Calculated properties

Within PET-MAD-S 1.6 (machine-learned potential), the (101) face of Ru$_2$ZnAl$_3$ (P4/mmm, No. 123) (5.8 Å film) is found to have a surface energy of 2.5 J/m².

Within LDA, Sb substituting for Cu in 2H-YCuO2 (P63/mmc) (1 in 8) (remark: doubtful: the moment doesn't fit the electron count, so bands are partly filled on this k-mesh) is found to have a net spin moment of the cell of 0.879 μB and a largest spin moment on one atom of 0.208 μB.

Within SevenNet-0 (machine-learned potential), Cd replacing Ca (Cd$_\text{Ca}$) in calcia (1 in 16) is found to have a substitution energy of 3.7 eV.

Sc$_4$AsTe$_4$ (I4/m, No. 87) was studied in PET-OMAD-S (machine-learned potential), where its elastic constant C44 equals 26.08 GPa, its highest zone-centre vibration of the computed cell equals 240.3 cm⁻¹, its Poisson's ratio (Hill average) equals 0.218, its longitudinal speed of sound in a polycrystal equals 4.384 km/s, its transverse speed of sound in a polycrystal equals 2.632 km/s and its elastic Debye temperature equals 293.8 K.

The (100) face of ScZr$_2$In$_3$ (Cmmm, No. 65) (13.2 Å film) was studied in HSE06, where its work function equals 3.9 eV.

Within HSE06, the (11-20) surface of Zr2O (P-3m1) (6.5 Å film) is found to have a theoretical band gap of 0.0 eV.

Within r2SCAN+SOC, the (10-10) surface of Mg3Y2Au4 (P-3m1) (8.2 Å film) (remark: doubtful) is found to have a density of states within about 0.2 eV of the Fermi level of 0.518 states/eV per atom.

Cs$_2$TaBr$_4$I$_2$ (I4/mmm, No. 139) was studied in PBEsol, where its density of states within about 0.4 eV of the Fermi level equals 0.737 states/eV per atom, its shear modulus (Hill average) equals 6.55 GPa, its Young's modulus (Hill average) equals 16.56 GPa, its elastic constant C11 equals 21.62 GPa, its elastic constant C12 equals 5.29 GPa and its elastic constant C13 equals 8.61 GPa.